Calculated properties

| compound | case | method | remark | reaction energy from the separated reactants to the adsorbed products [eV] | overall reaction energy, separated reactants to separated products [eV] |
|---|---|---|---|---|---|
| a-Ta<sub>2</sub>O<sub>5</sub> (4.7 OH/nm²) | reaction O-[C3H9Si]* + Ru(EtCp)2 → O-Ru(EtCp)* + [C3H9Si]EtCp (Ru(EtCp)2 = bis(ethylcyclopentadienyl)ruthenium) at a full inhibitor layer of (dimethylamino)trimethylsilane (bound by SiMe3(NMe2) + H* → SiC3H9* + C2H7N; 3.9 per nm²), less one molecule per cell,, slab cell with a surface area of 1.27 nm² | rev-vdW-DF2//r²SCAN+rVV10 | not checked against measurements; one patch of a glass that a learned potential made; the slab has a lower form | 2.03 | 2.83 |